{"formula": "W4Mn3", "sg": "P6/mmm, #191", "xc": "r2SCAN meta-GGA", "ε′(633 nm)": -0.78, "imaginary part of the dielectric constant at a wavelength of 633 nm": 30}
{"formula": "ScCuAu4", "sg": "P4/mmm, #123", "xc": "r2SCAN meta-GGA", "ε′(633 nm)": -2.5, "imaginary part of the dielectric constant at a wavelength of 633 nm": 11}
{"formula": "LaCo3Ga2", "sg": "P6/mmm, #191", "xc": "r2SCAN meta-GGA", "ε′(633 nm)": -0.96, "imaginary part of the dielectric constant at a wavelength of 633 nm": 22}
{"formula": "Ti5Rh6Pd", "sg": "Immm", "xc": "r2SCAN meta-GGA", "ε′(633 nm)": 7.4, "imaginary part of the dielectric constant at a wavelength of 633 nm": 25}
{"formula": "Ca2AuGe2Si", "sg": "Fmmm, #69", "xc": "r2SCAN meta-GGA", "ε′(633 nm)": 14, "imaginary part of the dielectric constant at a wavelength of 633 nm": 14}
{"formula": "Y2Pt4CuP3", "sg": "P-4m2", "xc": "r2SCAN meta-GGA", "ε′(633 nm)": 4.1, "imaginary part of the dielectric constant at a wavelength of 633 nm": 14}
{"formula": "TiCo2", "sg": "P6_3/mmc, #194", "xc": "r2SCAN meta-GGA", "ε′(633 nm)": -1.8, "imaginary part of the dielectric constant at a wavelength of 633 nm": 24}
{"formula": "La2MoC2", "sg": "Pnma, #62", "xc": "r2SCAN meta-GGA", "ε′(633 nm)": 1.7, "imaginary part of the dielectric constant at a wavelength of 633 nm": 13}
{"formula": "TaCoB2", "sg": "Pnma, #62", "xc": "r2SCAN meta-GGA", "ε′(633 nm)": 0.34, "imaginary part of the dielectric constant at a wavelength of 633 nm": 18}
{"formula": "Sr6PdZn5", "sg": "Cmmm, #65", "xc": "r2SCAN meta-GGA", "ε′(633 nm)": -3.8, "imaginary part of the dielectric constant at a wavelength of 633 nm": 7.4}
{"formula": "Pd3Cu", "sg": "I4/mmm, #139", "xc": "r2SCAN meta-GGA", "ε′(633 nm)": -13, "imaginary part of the dielectric constant at a wavelength of 633 nm": 19}
{"formula": "CaGaSn2", "sg": "I4/mmm", "xc": "r2SCAN meta-GGA", "ε′(633 nm)": -16, "imaginary part of the dielectric constant at a wavelength of 633 nm": 41}
{"formula": "Ba6PSe2Cl3", "sg": "C2/m, #12", "xc": "r²SCAN+rVV10", "ε′(633 nm)": 2.2, "imaginary part of the dielectric constant at a wavelength of 633 nm": 0.31}
{"formula": "BaPd2AgIn4", "sg": "R-3m, #166", "xc": "r2SCAN meta-GGA", "ε′(633 nm)": -5.2, "imaginary part of the dielectric constant at a wavelength of 633 nm": 12}
{"formula": "NiPdTe3", "sg": "Pm", "xc": "r2SCAN meta-GGA", "ε′(633 nm)": -12, "imaginary part of the dielectric constant at a wavelength of 633 nm": 20}
{"formula": "AgAuP4", "sg": "Cmmm, #65", "xc": "r2SCAN meta-GGA", "ε′(633 nm)": -1.2, "imaginary part of the dielectric constant at a wavelength of 633 nm": 11}
{"formula": "delta′-NbN", "sg": "P6_3/mmc, #194", "xc": "r2SCAN meta-GGA", "ε′(633 nm)": 20, "imaginary part of the dielectric constant at a wavelength of 633 nm": 14}
{"formula": "Zr3Ni7As4", "sg": "C2/m, #12", "xc": "r2SCAN meta-GGA", "ε′(633 nm)": 5.0, "imaginary part of the dielectric constant at a wavelength of 633 nm": 21}
{"formula": "Mg4NiPt3", "sg": "I4/mmm", "xc": "r2SCAN meta-GGA", "ε′(633 nm)": -12, "imaginary part of the dielectric constant at a wavelength of 633 nm": 16}
{"formula": "Ag3Sc2GeSe6", "sg": "C2/m, #12", "xc": "r2SCAN meta-GGA", "ε′(633 nm)": 11, "imaginary part of the dielectric constant at a wavelength of 633 nm": 6.1}
{"formula": "Mg3Ag", "sg": "Pmmn, #59", "xc": "r2SCAN meta-GGA", "ε′(633 nm)": -28, "imaginary part of the dielectric constant at a wavelength of 633 nm": 22}
{"formula": "Y3Mg2Zn2", "sg": "C2/m", "xc": "r2SCAN meta-GGA", "ε′(633 nm)": -1.1, "imaginary part of the dielectric constant at a wavelength of 633 nm": 16}
{"formula": "Zr4IrPd", "sg": "Cmmm", "xc": "r2SCAN meta-GGA", "ε′(633 nm)": -3.6, "imaginary part of the dielectric constant at a wavelength of 633 nm": 25}
{"formula": "GaNb2Te4", "sg": "C2/m, #12", "xc": "r²SCAN+rVV10", "ε′(633 nm)": 13, "imaginary part of the dielectric constant at a wavelength of 633 nm": 9.6}